DFT results

The (001) face of orthorhombic MgPb (Pmma, orthorhombic) (21.4 Å film) was studied in DFT-LDA (remark: doubtful: it includes the strain energy of another functional's geometry), where its surface energy equals 0.55 J/m2.

The (11-20) face of rhombohedral ordered In0.4Ga0.6P (R3m, rhombohedral) (5.9 Å film) was studied in DFT-LDA (remark: doubtful: it includes the strain energy of another functional's geometry), where its surface energy equals 0.91 J/m2.

The (110) face of chalcopyrite CuGaS2 (5.6 Å film) was studied in DFT (PBEsol), where its surface energy equals 0.53 J/m2.

Within DFT-LDA, the (010) surface of FeCo2Pt (C2/m) (6.4 Å film) is found to have a surface energy of 2.79 J/m2.

Within CHGNet 0.3.0 (machine-learned potential), the (11-20) surface of NaBiS2 (R-3m) (6.1 Å film) is found to have a surface energy of 0.21 J/m2.

The (010) face of monoclinic Sc2TiSiO7 (Cm, monoclinic) (13.0 Å film) was studied in SevenNet-0 (machine-learned potential), where its surface energy equals 1.19 J/m2.

Within DFT-LDA, the (11-20) face of hexagonal MgSnN2 (P-6m2, hexagonal) (5.6 Å film) (remark: doubtful: it includes the strain energy of another functional's geometry) is found to have a surface energy of 1.29 J/m2.

Within PET-OMat-S (machine-learned potential), the (100) face of tetragonal ZrTiCoSi2 (I-4m2, tetragonal) (5.6 Å film) is found to have a surface energy of 1.87 J/m2.

The (111) face of vacancy-ordered double perovskite Cs2SnCl6 (Fm-3m, cubic) (11.9 Å film) was studied in PET-OMat-S (machine-learned potential), where its surface energy equals 0.04 J/m2.

Within CHGNet 0.3.0 (machine-learned potential), the (11-20) face of delafossite CuGaO2 (R-3m, rhombohedral) (8.9 Å film) is found to have a surface energy of 0.59 J/m2.

Within MACE-MPA-0 (machine-learned potential), the (100) face of monoclinic TaW (C2/m, monoclinic) (16.0 Å film) is found to have a surface energy of 3.34 J/m2.

Within PW91, the (110) face of tetragonal Li2CaSi (P4/mmm, tetragonal) (7.5 Å film) (remark: doubtful: it includes the strain energy of another functional's geometry) is found to have a surface energy of 0.35 J/m2.

The (0001) face of beta-Sn3N4 (6.9 Å film) was studied in DFT-LDA (remark: doubtful: it includes the strain energy of another functional's geometry), where its surface energy equals 1.46 J/m2.

The (110) face of zinc-blende GaAs (8.1 Å film) was studied in PET-MAD-S 1.6 (machine-learned potential), where its surface energy equals 0.67 J/m2. Measurements on it find a surface energy of 0.73 J/m² (single crystal, (110) face, indentation bend fracture).

The (010) face of orthorhombic TiVO4 (Cmmm, orthorhombic) (13.2 Å film) was studied in PW91 (remark: doubtful: it includes the strain energy of another functional's geometry), where its surface energy equals 0.32 J/m2.

The (100) face of tetragonal Al3PAs2 (I-4m2, tetragonal) (5.9 Å film) was studied in SevenNet-0 (machine-learned potential), where its surface energy equals 0.66 J/m2.